First-principles data

Compound, Space group, System, Theory, Remark, Result
beta-tridymite silicon dioxide, P6_3/mmc, "-3% biaxial strain parallel to (11-20), zero out-of-plane strain", PBE+D3(BJ), doubtful, orientationally averaged effective hole mass (harmonic average) 1.436 m_0
rhombohedral AlGa2LuSe6, R3, -, revPBE+D3(BJ), doubtful: the gap is so narrow that the bands may be inverted, orientationally averaged effective hole mass (harmonic average) 0.930 m_0
Na3OCl, Pm-3m, +2% biaxial strain in the (111) plane, TASK, -, orientationally averaged effective hole mass (harmonic average) 3.000 m_0
orthorhombic HgMg2STe3Zn, Pmm2, +0.5% (001) biaxial strain, DFT-PBEsol, -, orientationally averaged effective hole mass (harmonic average) 0.516 m_0; energy difference ΔE with respect to the unstrained lattice 0.182 meV/atom; avg. in-plane stress (+ = tension) 0.214 GPa
tetragonal BaCaO6Ti2, P4/mmm, external pressure of 4 GPa, DFT-PBEsol, doubtful, orientationally averaged effective hole mass (harmonic average) 1.115 m_0
monoclinic Cd4HgTe6Zn, Pm, [010] axis strained uniaxially by +1.5%, DFT-PBEsol, -, orientationally averaged effective hole mass (harmonic average) 0.107 m_0; energy difference ΔE with respect to the unstrained lattice 0.938 meV/atom; stress along the uniaxial loading direction (positive for tension) 0.603 GPa
Al8Se7S, Pm, -, r2SCAN+D3(BJ), -, orientationally averaged effective hole mass (harmonic average) 0.520 m_0
monoclinic GeN4Si2, P2_1/m, +1.6% (001) biaxial strain, PBE+D3, -, orientationally averaged effective hole mass (harmonic average) 1.078 m_0
trigonal Al3LuN4, P3m1, -, DFT-PBEsol, -, orientationally averaged effective hole mass (harmonic average) 0.946 m_0
cubic spinel germanium(IV) nitride, -, external pressure of 6 GPa, DFT-PBE, doubtful, orientationally averaged effective hole mass (harmonic average) 0.875 m_0
MoSeTe, -, ultrathin sheet, DFT-PBE, -, orientationally averaged effective hole mass (harmonic average) 0.662 m_0
tetragonal Cs3NbO8, I-42m, in the unit cell of Rb3NbO8, DFT-PBE, doubtful, orientationally averaged effective hole mass (harmonic average) 3.323 m_0
monoclinic Cu2S3Sc2Se, C2, external pressure of 1.5 GPa, GLLB-SC, doubtful, orientationally averaged effective hole mass (harmonic average) 2.214 m_0
rhombohedral GeHfMg2O6, R3, -, DFT-PBE, doubtful, orientationally averaged effective hole mass (harmonic average) 1.721 m_0
ZrSiC2, P63mc, -, DFT (LDA), -, orientationally averaged effective hole mass (harmonic average) 0.698 m_0
spinel CdCr2S4, Fd-3m, "+2.25% biaxial strain in the (001) plane, other dimensions held", DFT-PBE, doubtful, orientationally averaged effective hole mass (harmonic average) 1.818 m_0